First-principles data

r²SCAN shifted to the HSE06 gap gives CdHfGeO5 [No. 15] a zero-frequency electronic refractive index of 1.90, a high-frequency dielectric constant ε∞ of 3.62, a real part of the complex refractive index at 589 nm of 1.94, an optical birefringence (λ → ∞) of 0.041, a Δn(589 nm) of 0.043 and an Abbe value of 38. DFT (r2SCAN) predicts that BaRh2Sb2 [P4/nmm] has a number of electrons in occupied 5p states per Ba atom of 6.0, a DOS-weighted average of E − EF over occupied Ba 5p states of -13.31 eV, a number of electrons in occupied 4d states per Rh atom of 8.6, a DOS-weighted average of E − EF over occupied Rh 4d states of -2.34 eV, a number of electrons in occupied 5s states per Sb atom of 1.6 and a DOS-weighted average of E − EF over occupied Sb 5s states of -9.83 eV. r²SCAN+rVV10 predicts that C13H14O3S2 [No. 4] has a stiffness matrix element C46 of 0.3 GPa. DFT (r2SCAN) predicts that Ba2Pd6SnP [R-3m] has an absorption cross section per unit volume of a small sphere in water from 400 to 700 nm of 20 μm²/μm³ and an absorption cross section per unit volume of a small sphere in water from 700 to 1350 nm of 7.1 μm²/μm³.